First-principles data

Q: What does PBE0-D3(BJ)//ωB97X-D3(BJ) give for the gas-phase reaction CoCp(CO)2 + Si(OCH3)(OSiH3)3 → Co(CH3O)(CO)2 + Si(OSiH3)3(cyclo[CHCHCHCHCH]) (second reactant: a molecular model of a methoxy group; surface modeled: silica) (remark: not checked against measurements; a lower saddle may exist)?
A: The transition-state enthalpy at 298 K (relative to the separated reactants, triplet path, step 1 of 2) is 144.6 kJ/mol.

Q: What does PBE0-D3(BJ)//ωB97X-D3(BJ) give for the gas-phase ligand exchange Rh(acac)(cod) + AlCl3 → Rh(cod)Cl + Al(acac)Cl2 (acac: acetylacetonate, cod: 1,5-cyclooctadiene) (remark: not checked against measurements; a lower saddle may exist; a far lower saddle may exist)?
A: The transition-state enthalpy at 298 K (relative to the separated reactants, singlet path, step 2 of 2) is -146.9 kJ/mol.

Task: estimate the r²SCAN-D4//ωB97X-D3(BJ) result for the gas-phase protolysis Ru(Me-amd)2(CO)2 + HCl → Ru(Me-amd)Cl(CO)2 + HMe-amd (HMe-amd: N,N'-dimethylacetamidine, Me-amd: N,N'-dimethylacetamidinate) (remark: the same calculation in ωB97M-V missed its lab check on activation energies; DFT didn't confirm the whole path).
Answer: transition-state enthalpy at 298 K (relative to the separated reactants, singlet path, step 2 of 2) -24.0 kJ/mol

Task: estimate the r²SCAN-D4//ωB97X-D3(BJ) result for the gas-phase silylation Sc(N(CH3)2)3 + Si2H6 → Sc(N(CH3)2)2(SiH3) + SiH3N(CH3)2 (remark: not checked against measurements).
Answer: transition-state enthalpy at 298 K (relative to the separated reactants, singlet path, step 1 of 2) -27.8 kJ/mol